{"compound": "D022 Ni3Mo", "space_group": "I4/mmm", "method": "PBEsol+SOC", "electronic density of states near the Fermi level (within about 0.2 eV) [states/eV per atom]": 0.758}
{"compound": "As3AlN3P", "space_group": "P3m1", "method": "HISS+SOC", "electronic density of states near the Fermi level (within about 0.2 eV) [states/eV per atom]": 0.180}
{"compound": "Co3Fe2", "space_group": "I4/mmm", "method": "MS1", "electronic density of states near the Fermi level (within about 0.2 eV) [states/eV per atom]": 0.377, "spin polarization P close to the Fermi level [%]": -22.57, "maximum local spin moment [μB]": 2.835}
{"compound": "CoTaGe", "space_group": "P4/nmm", "system": "-0.75% uniaxial strain along [001]", "method": "LDA", "electronic density of states near the Fermi level (within about 0.2 eV) [states/eV per atom]": 0.435}